First-principles data

Calculations on the neutral ruthenium vacancy (next to 4 Al, 2 Nb and 2 Ti) in Al₃Nb₂Ru₆Ti [#139] (24-atom simulation cell, with respect to the elemental phases) with DFT-PBEsol yield an E_f of 2.32 eV. Calculations on a neutral Co vacancy in Rh7Co2 [P-31m] (27-atom cell, Rh-rich) with DFT-HSE06 (remark: not the ground state; doubtful: it includes the strain energy of another functional's geometry) yield an E_f of 1.98 eV. Calculations on neutral chromium on the aluminum site (next to 8 Al, 2 Cr and 2 Ti) in Al₆CrTi [#123] (32-atom simulation cell, with respect to the elemental phases) with DFT-PBEsol yield an E_f of 1.39 eV. With SevenNet-0 (machine-learned potential), we obtain for neutral magnesium on the lead site (site 1 of 2) in MgPb₄Se₅ [#12] (30-atom simulation cell, with respect to the elemental phases) an E_f of -1.14 eV. Calculations on the neutral germanium vacancy (next to 1 Ge and 4 Ru) in Ge₄La₂RhRu₃ [#115] (30-atom simulation cell, with respect to the elemental phases) with DFT-PBEsol yield an E_f of 4.05 eV. Calculations on the neutral germanium vacancy in GeNi₂PY [#107] (25-atom simulation cell, with respect to the elemental phases) with DFT-PBEsol yield an E_f of 2.38 eV. With DFT-PBEsol, we obtain for the neutral scandium vacancy in OScY₃ [#221] (35-atom simulation cell, with respect to the elemental phases) an E_f of 1.54 eV. With OFR2, we obtain for the neutral cadmium vacancy (site 1 of 3) in ordered Mg₀.₅Cd₀.₅Se [#156] (48-atom simulation cell, with respect to the elemental phases) (remark: doubtful: it includes the strain energy of another functional's geometry) an E_f of 3.71 eV.